First-principles data

orthorhombic BaSbH (Imm2) was studied in r²SCAN+rVV10, where its magnetization M equals 0.00 μB/atom.

Within DFT-PBEsol, cubic La3GaH (Pm-3m) is found to have a density ρ of 6.85 g/cm^3 and a total density of states (TDOS) at EF of 1.30 per eV per atom.

Within a learned potential, quasi-harmonic to first order, on a structure that the potential relaxed and DFT didn't, Li2LaIn (Fm-3m) is found to have an αc (300 K, MLIP) of 17.3 10⁻⁶/K.

TiMnCo3Ge (P3m1) was studied in DFT (r2SCAN), where its atomic volume equals 12.1 Å3/atom.